ordered Ta0.5Nb0.5Co2 [No. 186] | HSE12s | density of states N(E) averaged over approximately EF ± 0.4 eV 0.414 states/eV per atom | DOS spin polarization near EF 12.50 % | largest local magnetic moment (spin contribution) 2.324 Bohr magnetons
Cs2LiCrH6 [P-3m1], spins alternating (10-11) planes | DFT-r2SCAN | density 3.242 g/cm3 | mean distance to the closest neighbouring atom 2.055 Å
IrCuMo4WTa [No. 25] | DFT-PBEsol | density of states N(E) averaged over approximately EF ± 0.2 eV 1.131 states/eV per atom
BiSnPS6 [R3] | DFT-HSE06 | calculated electronic band gap 1.46 eV
C28H30O2S2 [No. 2], P = 2 GPa | DD-r2SCANH | calculated Eg^dir 2.367 eV
La-Hf-Sc-Ga compound La2HfScGa4 [No. 123] | PET-OMAD-S (machine-learned potential) | formation enthalpy -0.54 eV/atom
Mg3HfTi2Pt6 [Cmmm] | DFT-r2SCAN | V/N 15.9 Å³/atom
RbCN [No. 160], in the KCN lattice | BEEF-vdW | hole conductivity effective mass (directional harmonic mean) 2.340 m₀
molybdenum titanium telluride MoTiTe4 [No. 187] | r2SCAN+rVV10 | V/N 26.8 Å³/atom
cobalt iron vanadium sulfide Co4FeVS8 [No. 160] | PET-OMat-S (machine-learned potential) | V/N 14.8 Å³/atom
yttrium copper oxide Y3CuO6 [No. 2] | DFT-r2SCAN | calculated Eg^dir 1.319 eV
Re2CrMn3 [R-3m] | DFT-HSE06 | elastic stiffness c33 596.5 GPa | elastic stiffness c44 158.1 GPa | ν_VRH 0.319 | longitudinal wave speed cL in a polycrystal 6.378 km s⁻¹ | shear sound speed (polycrystalline) 3.286 km s⁻¹ | θD^el 483.7 K